{"compound": "orthorhombic NiPdSi2", "space_group": "Pmn2_1, No. 31", "system": "neutral interstitial nitrogen, 32-atom cell", "method": "PBEsol", "near-Fermi-level density of states (DOS, window half-width ≈ 0.4 eV) [states/eV per atom]": 0.270}
{"compound": "trigonal MoTiS2Te2", "space_group": "P3m1, No. 156", "method": "LDA", "near-Fermi-level density of states (DOS, window half-width ≈ 0.4 eV) [states/eV per atom]": 0.456}
{"compound": "cubic TiTa3C4", "space_group": "Pm-3m, No. 221", "system": "substitutional manganese impurity at the titanium site, 1 in 4", "method": "PBE", "near-Fermi-level density of states (DOS, window half-width ≈ 0.4 eV) [states/eV per atom]": 0.368, "spin polarisation in the vicinity of the Fermi level [%]": 3.65, "total spin magnetic moment of the cell [μ_B]": 2.642, "highest spin magnetic moment among all atomic sites [μ_B]": 2.629}
{"compound": "orthorhombic Nb2CN", "space_group": "Pnnm, No. 58", "method": "PBE", "near-Fermi-level density of states (DOS, window half-width ≈ 0.4 eV) [states/eV per atom]": 0.416, "energy relative to the composition-weighted average of NbN and NbC in their P63/mmc forms [meV atom⁻¹]": -16.74}
{"compound": "orthorhombic GaIn2AlTe3Se", "space_group": "Immm, No. 71", "method": "PBEsol", "near-Fermi-level density of states (DOS, window half-width ≈ 0.4 eV) [states/eV per atom]": 0.373}
{"compound": "HfTiIr2Si4", "space_group": "Pm", "system": "Zn substituting for Si (site 4 of 4), under +2% of biaxial strain in the (001) plane (on the ordered crystal's own axes), 25% Zn", "method": "r²SCAN", "near-Fermi-level density of states (DOS, window half-width ≈ 0.4 eV) [states/eV per atom]": 0.347}
{"compound": "rhombohedral CdSnTe2", "space_group": "R-3m, No. 166", "system": "neutral native tin interstitial, 28-atom cell", "method": "PBEsol", "near-Fermi-level density of states (DOS, window half-width ≈ 0.4 eV) [states/eV per atom]": 0.274}
{"compound": "eta2-AlCu", "space_group": "C2/m", "system": "neutral Cu vacancy (site 3 of 3), 30-atom cell", "method": "r²SCAN+D4", "near-Fermi-level density of states (DOS, window half-width ≈ 0.4 eV) [states/eV per atom]": 0.192}
{"compound": "rhombohedral Sn2PbAu2Mg", "space_group": "R3m, No. 160", "system": "substitutional bismuth impurity at the lead site, 1 in 4", "method": "r²SCAN+SOC", "near-Fermi-level density of states (DOS, window half-width ≈ 0.4 eV) [states/eV per atom]": 0.362}
{"compound": "W2MoGe2Si4", "space_group": "Imm2", "method": "PBE", "near-Fermi-level density of states (DOS, window half-width ≈ 0.4 eV) [states/eV per atom]": 0.181}
{"compound": "L12 Ag3Au", "method": "r²SCAN", "near-Fermi-level density of states (DOS, window half-width ≈ 0.4 eV) [states/eV per atom]": 0.255}
{"compound": "orthorhombic In4PAs2Sb", "space_group": "Cmmm, No. 65", "method": "PBE", "near-Fermi-level density of states (DOS, window half-width ≈ 0.4 eV) [states/eV per atom]": 0.488}